DFT results

a-ZnSnO3, reaction Sn-O + H2 → Sn-H + H-O of one molecule with one Sn-O bond, at one 2.11 Å bond picked for a low transition state, with the attacked Sn bonded to 6 O, and the leaving O to 1 Zn and 2 Sn at angles of 116° and 133° to the bond, before the molecule comes by r²SCAN+rVV10 (remark: a learned potential made the glass) -> Bader charge on Sn at the site of attack 2.56 e, QTAIM charge of the leaving O atom -1.29 e